Formula; System; Theory; Remark; Result
a-InGaZnO₄ (low density, 5.53 g/cc); "O atom (bonded to 3 In and 1 Ga; 3.54 Å from the defect) at an O vacancy holding one H (charge -1; as H on metal; the missing O was bonded to 2 In and 1 Zn; nearest metals In at 2.0 Å, In at 2.1 Å, Zn at 2.7 Å, Zn at 3.5 Å and In at 3.6 Å)"; LAK on r²SCAN geometries; "such values missed their lab check; a learned potential made the glass; it may ionize in a larger cell; metals trap two of the electrons, and in HSE06 such forms are almost never as stable as charge +1"; quadrupole coupling C_Q of ¹⁷O -2.34 MHz
beta-silicon nitride; S replacing N (SN), 2c Wyckoff site, 3 Si neighbors, mean distance 1.73 Å; HSE06; -; "distance from the S atom to its nearest neighbour, Si (charge +1) 2.10 Å; displacement of the S atom from the lattice site (charge +1) 0.01 Å; distance from the S atom to its nearest neighbour, Si (charge -1) 2.04 Å; displacement of the S atom from the lattice site (charge -1) 0.24 Å"
Si0.5Ge0.5(100)-(2×1), with one F on each dimer atom; "etch step (*Si)2GeF2 + F(g) → (*Si)GeF3 + *Si• (F• breaking the Ge-Si back bond, from the Ge side; once the site has reacted with 1 F2), at a site where one Ge atom starts bonded to F at 1.72, F at 1.77, Si at 2.39, Si at 2.40 Å, 1.22 nm² cell"; r²SCAN+rVV10; "this method missed its lab check on barriers; a barrierless path may exist; a lower path may exist; one random arrangement of the alloy; semilocal DFT tends to lower or remove radicals' barriers; the etchant has already bound at the start; the path was followed in a higher electronic state; the saddle may be that of another motion"; transition-state energy (relative to the separated reactants) -2.38 eV
isolated As⁰–Tc⁰ atom pair; lowest-energy state found, with respect to the isolated atoms; scalar-relativistic r²SCAN; "not checked against measurements; r2SCAN's free Tc atom has a configuration that isn't the lowest in CCSD(T)"; "interaction energy (1 Å apart) 160.9 eV; interaction energy (1.1 Å apart) 102.5 eV; interaction energy (1.2 Å apart) 64.87 eV; interaction energy (1.3 Å apart) 40.75 eV; interaction energy (1.4 Å apart) 24.55 eV; interaction energy (1.5 Å apart) 14.06 eV"
H-terminated GaN(0001) apart from the reaction site; "reaction NH3(g) + CH3* → NH2* + CH4(g) (exchange with a surface group; the molecule's H atom bonds to the surface group's C atom, and the rest of the molecule stays on the surface) at a surface Ga atom, θ_H = 0.75 ML, neighbouring Ga site occupied by H, cell area 1.05 nm²"; HSE06-D3(BJ)//r²SCAN+rVV10; "not checked against measurements; includes a rearrangement after desorption"; desorption energy of the gaseous product -0.05 eV
W(110) without adsorbates; one impact of a neutral 5 eV H atom, impact along the surface normal, target point offset 0.1 Å from the highest W, lateral distances 0.10 Å to top W and 1.48 Å to subsurface W (2.1 Å deep), substrate temperature 0 K; r²SCAN molecular dynamics; "one trajectory, not a mean; leaves out the loss to the electrons, which may be larger"; "greatest depth of the H (below the host's highest atom, negative above it) -1.09 Å; closest approach of the projectile to any W atom 1.09 Å; greatest recoil energy of any of the slab's W atoms 0.11 eV"
amorphous indium gallium zinc oxide with an atomic ratio of In:Ga:Zn = 1:3:2; "O atom (bonded to 2 In, 1 Ga and 1 Zn; 3.58 Å from the defect) at interstitial H (charge -1; as a hydroxyl; nearest metals Zn at 2.6 Å, Ga at 2.6 Å, Ga at 2.7 Å, In at 3.3 Å and In at 3.3 Å)"; LAK on r²SCAN geometries; "such values missed their lab check; a learned potential made the glass; metals trap two of the electrons, and in HSE06 such forms are almost never as stable as charge +1"; quadrupole coupling C_Q of ¹⁷O 2.04 MHz
Ag_Al defect 2.1 Å beneath the Al/Ni-terminated (110) surface of NiAl; -; rev-vdW-DF2; this method missed its lab check on pure metals; "substitution energy (Ag taken from solid Ag, Al returned to solid Al) 1.89 eV; segregation energy (from the like site 4.2 Å deep, negative if this site is favored) 0.25 eV"